DFT results

LuInO3 [R-3, no. 148], temperature: 300, mass of: Lu, mass: 88.9 by Boltzmann equation in the hybrid HSE06, with Lu's mass set to 88.9 → average lattice thermal conductivity at 300 K from the Boltzmann transport equation (HSE06, mass of one element changed) 12.56 W m⁻¹ K⁻¹, phonon thermal conductivity κph in the best heat-conducting direction at 300 K from HSE06 Boltzmann transport, with the mass of one atomic species altered 12.68 W m⁻¹ K⁻¹, phonon thermal conductivity κph in the lowest-κ direction at 300 K, from the Boltzmann equation with the HSE06 hybrid functional and a modified mass for one element 12.33 W m⁻¹ K⁻¹, phonon thermal conductivity anisotropy (highest/lowest direction) at 300 K from the Boltzmann equation in HSE06, with mass substitution on one element 1.03, average isotopically pure lattice thermal conductivity at 300 K (BTE, HSE06, atomic mass of one element changed) 12.57 W m⁻¹ K⁻¹, mean frequency-normalised phonon broadening at 300 K from HSE06 Boltzmann transport with one element's atomic mass artificially changed 1.96 %
columbite-type CdTa2O6, temperature: 300, mass of: Cd, mass: 65.4 by Boltzmann equation in the hybrid HSE06, with Cd's mass set to 65.4 → average lattice thermal conductivity at 300 K from the Boltzmann transport equation (HSE06, mass of one element changed) 3.85 W m⁻¹ K⁻¹, phonon thermal conductivity κph in the best heat-conducting direction at 300 K from HSE06 Boltzmann transport, with the mass of one atomic species altered 4.72 W m⁻¹ K⁻¹, phonon thermal conductivity κph in the lowest-κ direction at 300 K, from the Boltzmann equation with the HSE06 hybrid functional and a modified mass for one element 3.19 W m⁻¹ K⁻¹, phonon thermal conductivity anisotropy (highest/lowest direction) at 300 K from the Boltzmann equation in HSE06, with mass substitution on one element 1.48, average isotopically pure lattice thermal conductivity at 300 K (BTE, HSE06, atomic mass of one element changed) 3.88 W m⁻¹ K⁻¹, mean frequency-normalised phonon broadening at 300 K from HSE06 Boltzmann transport with one element's atomic mass artificially changed 2.67 %
Mn2CrSbO6 [R3, no. 146], temperature: 300, mass of: O, mass: 64.0 by Boltzmann equation in the hybrid HSE06, with O's mass set to 64 (remark: without scattering by spins) → average lattice thermal conductivity at 300 K from the Boltzmann transport equation (HSE06, mass of one element changed) 6.17 W m⁻¹ K⁻¹, phonon thermal conductivity κph in the best heat-conducting direction at 300 K from HSE06 Boltzmann transport, with the mass of one atomic species altered 7.18 W m⁻¹ K⁻¹, phonon thermal conductivity κph in the lowest-κ direction at 300 K, from the Boltzmann equation with the HSE06 hybrid functional and a modified mass for one element 4.16 W m⁻¹ K⁻¹, phonon thermal conductivity anisotropy (highest/lowest direction) at 300 K from the Boltzmann equation in HSE06, with mass substitution on one element 1.73, average isotopically pure lattice thermal conductivity at 300 K (BTE, HSE06, atomic mass of one element changed) 6.18 W m⁻¹ K⁻¹, a-axis lattice thermal conductivity at 300 K (BTE, HSE06, atomic mass of one element modified) 7.18 W m⁻¹ K⁻¹
BaLa2ZnO5 [I4/mcm, no. 140], temperature: 300, mass of: Ba, mass: 40.0 by Boltzmann equation in the hybrid HSE06, with Ba's mass set to 40 → average lattice thermal conductivity at 300 K from the Boltzmann transport equation (HSE06, mass of one element changed) 2.25 W m⁻¹ K⁻¹, phonon thermal conductivity κph in the best heat-conducting direction at 300 K from HSE06 Boltzmann transport, with the mass of one atomic species altered 2.39 W m⁻¹ K⁻¹, phonon thermal conductivity κph in the lowest-κ direction at 300 K, from the Boltzmann equation with the HSE06 hybrid functional and a modified mass for one element 2.18 W m⁻¹ K⁻¹, phonon thermal conductivity anisotropy (highest/lowest direction) at 300 K from the Boltzmann equation in HSE06, with mass substitution on one element 1.10, average isotopically pure lattice thermal conductivity at 300 K (BTE, HSE06, atomic mass of one element changed) 2.25 W m⁻¹ K⁻¹, mean frequency-normalised phonon broadening at 300 K from HSE06 Boltzmann transport with one element's atomic mass artificially changed 4.05 %
ordered Ga0.5Al0.5As0.5P0.5 [I212121, no. 24], temperature: 300, mass of: As, mass: 31.0 by Boltzmann equation in the hybrid HSE06, with As's mass set to 31 → average lattice thermal conductivity at 300 K from the Boltzmann transport equation (HSE06, mass of one element changed) 43.24 W m⁻¹ K⁻¹, phonon thermal conductivity κph in the best heat-conducting direction at 300 K from HSE06 Boltzmann transport, with the mass of one atomic species altered 45.94 W m⁻¹ K⁻¹, phonon thermal conductivity κph in the lowest-κ direction at 300 K, from the Boltzmann equation with the HSE06 hybrid functional and a modified mass for one element 38.07 W m⁻¹ K⁻¹, phonon thermal conductivity anisotropy (highest/lowest direction) at 300 K from the Boltzmann equation in HSE06, with mass substitution on one element 1.21, average isotopically pure lattice thermal conductivity at 300 K (BTE, HSE06, atomic mass of one element changed) 44.28 W m⁻¹ K⁻¹, mean frequency-normalised phonon broadening at 300 K from HSE06 Boltzmann transport with one element's atomic mass artificially changed 0.52 %
Cu3MgFe2O8 [C2/m, no. 12], temperature: 300, mass of: Cu, mass: 300.0 by Boltzmann equation in the hybrid HSE06, with Cu's mass set to 300 (remark: without scattering by spins) → average lattice thermal conductivity at 300 K from the Boltzmann transport equation (HSE06, mass of one element changed) 19.35 W m⁻¹ K⁻¹, phonon thermal conductivity κph in the best heat-conducting direction at 300 K from HSE06 Boltzmann transport, with the mass of one atomic species altered 21.58 W m⁻¹ K⁻¹, phonon thermal conductivity κph in the lowest-κ direction at 300 K, from the Boltzmann equation with the HSE06 hybrid functional and a modified mass for one element 17.34 W m⁻¹ K⁻¹, phonon thermal conductivity anisotropy (highest/lowest direction) at 300 K from the Boltzmann equation in HSE06, with mass substitution on one element 1.24, average isotopically pure lattice thermal conductivity at 300 K (BTE, HSE06, atomic mass of one element changed) 20.08 W m⁻¹ K⁻¹, a-axis lattice thermal conductivity at 300 K (BTE, HSE06, atomic mass of one element modified) 18.79 W m⁻¹ K⁻¹
ordered Mg0.5Cd0.5GeP2 [I-4, no. 82], temperature: 300, mass of: Mg, mass: 65.4 by Boltzmann equation in the hybrid HSE06, with Mg's mass set to 65.4 → average lattice thermal conductivity at 300 K from the Boltzmann transport equation (HSE06, mass of one element changed) 17.51 W m⁻¹ K⁻¹, phonon thermal conductivity κph in the best heat-conducting direction at 300 K from HSE06 Boltzmann transport, with the mass of one atomic species altered 17.57 W m⁻¹ K⁻¹, phonon thermal conductivity κph in the lowest-κ direction at 300 K, from the Boltzmann equation with the HSE06 hybrid functional and a modified mass for one element 17.41 W m⁻¹ K⁻¹, phonon thermal conductivity anisotropy (highest/lowest direction) at 300 K from the Boltzmann equation in HSE06, with mass substitution on one element 1.01, average isotopically pure lattice thermal conductivity at 300 K (BTE, HSE06, atomic mass of one element changed) 18.43 W m⁻¹ K⁻¹, mean frequency-normalised phonon broadening at 300 K from HSE06 Boltzmann transport with one element's atomic mass artificially changed 0.70 %
HgBeTe2 [I-42d, no. 122], temperature: 300, mass of: Be, mass: 200.6 by Boltzmann equation in the hybrid HSE06, with Be's mass set to 200.6 → average lattice thermal conductivity at 300 K from the Boltzmann transport equation (HSE06, mass of one element changed) 2.93 W m⁻¹ K⁻¹, phonon thermal conductivity κph in the best heat-conducting direction at 300 K from HSE06 Boltzmann transport, with the mass of one atomic species altered 3.02 W m⁻¹ K⁻¹, phonon thermal conductivity κph in the lowest-κ direction at 300 K, from the Boltzmann equation with the HSE06 hybrid functional and a modified mass for one element 2.74 W m⁻¹ K⁻¹, phonon thermal conductivity anisotropy (highest/lowest direction) at 300 K from the Boltzmann equation in HSE06, with mass substitution on one element 1.10, average isotopically pure lattice thermal conductivity at 300 K (BTE, HSE06, atomic mass of one element changed) 2.93 W m⁻¹ K⁻¹, mean frequency-normalised phonon broadening at 300 K from HSE06 Boltzmann transport with one element's atomic mass artificially changed 2.70 %
ordered CuIn0.5Al0.5Se2 [I-4, no. 82], temperature: 300, mass of: Al, mass: 114.8 by Boltzmann equation in the hybrid HSE06, with Al's mass set to 114.8 → average lattice thermal conductivity at 300 K from the Boltzmann transport equation (HSE06, mass of one element changed) 5.78 W m⁻¹ K⁻¹, phonon thermal conductivity κph in the best heat-conducting direction at 300 K from HSE06 Boltzmann transport, with the mass of one atomic species altered 6.32 W m⁻¹ K⁻¹, phonon thermal conductivity κph in the lowest-κ direction at 300 K, from the Boltzmann equation with the HSE06 hybrid functional and a modified mass for one element 5.51 W m⁻¹ K⁻¹, phonon thermal conductivity anisotropy (highest/lowest direction) at 300 K from the Boltzmann equation in HSE06, with mass substitution on one element 1.15, average isotopically pure lattice thermal conductivity at 300 K (BTE, HSE06, atomic mass of one element changed) 5.81 W m⁻¹ K⁻¹, mean frequency-normalised phonon broadening at 300 K from HSE06 Boltzmann transport with one element's atomic mass artificially changed 2.70 %
BaY2NiO5 [Immm, no. 71], temperature: 300, mass of: Ba, mass: 24.0 by Boltzmann equation in the hybrid HSE06, with Ba's mass set to 24 (remark: without scattering by spins) → average lattice thermal conductivity at 300 K from the Boltzmann transport equation (HSE06, mass of one element changed) 3.43 W m⁻¹ K⁻¹, phonon thermal conductivity κph in the best heat-conducting direction at 300 K from HSE06 Boltzmann transport, with the mass of one atomic species altered 4.10 W m⁻¹ K⁻¹, phonon thermal conductivity κph in the lowest-κ direction at 300 K, from the Boltzmann equation with the HSE06 hybrid functional and a modified mass for one element 3.02 W m⁻¹ K⁻¹, phonon thermal conductivity anisotropy (highest/lowest direction) at 300 K from the Boltzmann equation in HSE06, with mass substitution on one element 1.36, average isotopically pure lattice thermal conductivity at 300 K (BTE, HSE06, atomic mass of one element changed) 3.44 W m⁻¹ K⁻¹, a-axis lattice thermal conductivity at 300 K (BTE, HSE06, atomic mass of one element modified) 4.10 W m⁻¹ K⁻¹
La2SnSe [I41/amd], temperature: 300, mass of: La, mass: 300.0 by Boltzmann equation in the hybrid HSE06, with La's mass set to 300 (remark: without scattering by electrons; metallic, and in good metals electrons carry most of the heat; the lattice part leaves out scattering by electrons, so may be too high) → average lattice thermal conductivity at 300 K from the Boltzmann transport equation (HSE06, mass of one element changed) 5.47 W m⁻¹ K⁻¹, phonon thermal conductivity κph in the best heat-conducting direction at 300 K from HSE06 Boltzmann transport, with the mass of one atomic species altered 5.75 W m⁻¹ K⁻¹, phonon thermal conductivity κph in the lowest-κ direction at 300 K, from the Boltzmann equation with the HSE06 hybrid functional and a modified mass for one element 4.89 W m⁻¹ K⁻¹, phonon thermal conductivity anisotropy (highest/lowest direction) at 300 K from the Boltzmann equation in HSE06, with mass substitution on one element 1.18, average isotopically pure lattice thermal conductivity at 300 K (BTE, HSE06, atomic mass of one element changed) 5.49 W m⁻¹ K⁻¹, a-axis lattice thermal conductivity at 300 K (BTE, HSE06, atomic mass of one element modified) 5.75 W m⁻¹ K⁻¹
Al2Si2O7 [C2/c, no. 15], temperature: 300, grain: 20, mass of: Al, mass: 69.7 by Boltzmann equation in the hybrid HSE06, with Al's mass set to 69.7 → average lattice thermal conductivity at 300 K from the Boltzmann transport equation (HSE06, mass of one element changed) 19.95 W m⁻¹ K⁻¹, average isotopically pure lattice thermal conductivity at 300 K (BTE, HSE06, atomic mass of one element changed) 19.98 W m⁻¹ K⁻¹, mean frequency-normalised phonon broadening at 300 K from HSE06 Boltzmann transport with one element's atomic mass artificially changed 0.88 %, κC/(κP + κC) at T = 300 K (phonon BTE, HSE06, mass substitution on one element) 1.96 %, proportion of heat-carrying phonon scattering due to 4-phonon interactions at 300 K (Peierls-Boltzmann equation, HSE06 hybrid functional, one element assigned a different mass) 6.8 %, phonon mean free path at 50% cumulative lattice thermal conductivity at 300 K (BTE, HSE06, one element's mass changed) 157.0 nm
ZnTiNb2O8 [C2/c, no. 15], temperature: 300, grain: 20, mass of: Zn, mass: 24.3 by Boltzmann equation in the hybrid HSE06, with Zn's mass set to 24.3 → average lattice thermal conductivity at 300 K from the Boltzmann transport equation (HSE06, mass of one element changed) 4.02 W m⁻¹ K⁻¹, phonon thermal conductivity κph in the best heat-conducting direction at 300 K from HSE06 Boltzmann transport, with the mass of one atomic species altered 5.05 W m⁻¹ K⁻¹, phonon thermal conductivity κph in the lowest-κ direction at 300 K, from the Boltzmann equation with the HSE06 hybrid functional and a modified mass for one element 2.77 W m⁻¹ K⁻¹, phonon thermal conductivity anisotropy (highest/lowest direction) at 300 K from the Boltzmann equation in HSE06, with mass substitution on one element 1.82, average isotopically pure lattice thermal conductivity at 300 K (BTE, HSE06, atomic mass of one element changed) 4.03 W m⁻¹ K⁻¹, mean frequency-normalised phonon broadening at 300 K from HSE06 Boltzmann transport with one element's atomic mass artificially changed 2.88 %
PbSb2O6-type CaSb2O6 [P-31m, no. 162], temperature: 300, mass of: Ca, mass: 137.0 by Boltzmann equation in the hybrid HSE06, with Ca's mass set to 137 → average lattice thermal conductivity at 300 K from the Boltzmann transport equation (HSE06, mass of one element changed) 10.14 W m⁻¹ K⁻¹, phonon thermal conductivity κph in the best heat-conducting direction at 300 K from HSE06 Boltzmann transport, with the mass of one atomic species altered 12.47 W m⁻¹ K⁻¹, phonon thermal conductivity κph in the lowest-κ direction at 300 K, from the Boltzmann equation with the HSE06 hybrid functional and a modified mass for one element 5.48 W m⁻¹ K⁻¹, phonon thermal conductivity anisotropy (highest/lowest direction) at 300 K from the Boltzmann equation in HSE06, with mass substitution on one element 2.28, average isotopically pure lattice thermal conductivity at 300 K (BTE, HSE06, atomic mass of one element changed) 10.38 W m⁻¹ K⁻¹, mean frequency-normalised phonon broadening at 300 K from HSE06 Boltzmann transport with one element's atomic mass artificially changed 0.82 %
SrAlO(BO3) [Cccm, no. 66], temperature: 300, mass of: Sr, mass: 40.1 by Boltzmann equation in the hybrid HSE06, with Sr's mass set to 40.1 → average lattice thermal conductivity at 300 K from the Boltzmann transport equation (HSE06, mass of one element changed) 2.31 W m⁻¹ K⁻¹, phonon thermal conductivity κph in the best heat-conducting direction at 300 K from HSE06 Boltzmann transport, with the mass of one atomic species altered 3.47 W m⁻¹ K⁻¹, phonon thermal conductivity κph in the lowest-κ direction at 300 K, from the Boltzmann equation with the HSE06 hybrid functional and a modified mass for one element 1.34 W m⁻¹ K⁻¹, phonon thermal conductivity anisotropy (highest/lowest direction) at 300 K from the Boltzmann equation in HSE06, with mass substitution on one element 2.58, average isotopically pure lattice thermal conductivity at 300 K (BTE, HSE06, atomic mass of one element changed) 2.33 W m⁻¹ K⁻¹, mean frequency-normalised phonon broadening at 300 K from HSE06 Boltzmann transport with one element's atomic mass artificially changed 4.12 %
La2InN [Cmcm, no. 63], temperature: 300, mass of: N, mass: 127.6 by Boltzmann equation in the hybrid HSE06, with N's mass set to 127.6 (remark: without scattering by electrons; metallic, and in good metals electrons carry most of the heat; the lattice part leaves out scattering by electrons, so may be too high) → average lattice thermal conductivity at 300 K from the Boltzmann transport equation (HSE06, mass of one element changed) 2.19 W m⁻¹ K⁻¹, phonon thermal conductivity κph in the best heat-conducting direction at 300 K from HSE06 Boltzmann transport, with the mass of one atomic species altered 2.80 W m⁻¹ K⁻¹, phonon thermal conductivity κph in the lowest-κ direction at 300 K, from the Boltzmann equation with the HSE06 hybrid functional and a modified mass for one element 1.35 W m⁻¹ K⁻¹, phonon thermal conductivity anisotropy (highest/lowest direction) at 300 K from the Boltzmann equation in HSE06, with mass substitution on one element 2.08, average isotopically pure lattice thermal conductivity at 300 K (BTE, HSE06, atomic mass of one element changed) 2.19 W m⁻¹ K⁻¹, a-axis lattice thermal conductivity at 300 K (BTE, HSE06, atomic mass of one element modified) 2.42 W m⁻¹ K⁻¹
pyrochlore Y2Ge2O7 [Fd-3m, no. 227], temperature: 300, grain: 20, mass of: O, mass: 69.5 by Boltzmann equation in the hybrid HSE06, with O's mass set to 69.5 → average lattice thermal conductivity at 300 K from the Boltzmann transport equation (HSE06, mass of one element changed) 5.34 W m⁻¹ K⁻¹, phonon thermal conductivity κph in the best heat-conducting direction at 300 K from HSE06 Boltzmann transport, with the mass of one atomic species altered 5.34 W m⁻¹ K⁻¹, phonon thermal conductivity κph in the lowest-κ direction at 300 K, from the Boltzmann equation with the HSE06 hybrid functional and a modified mass for one element 5.34 W m⁻¹ K⁻¹, phonon thermal conductivity anisotropy (highest/lowest direction) at 300 K from the Boltzmann equation in HSE06, with mass substitution on one element 1.00, average isotopically pure lattice thermal conductivity at 300 K (BTE, HSE06, atomic mass of one element changed) 5.39 W m⁻¹ K⁻¹, mean frequency-normalised phonon broadening at 300 K from HSE06 Boltzmann transport with one element's atomic mass artificially changed 1.85 %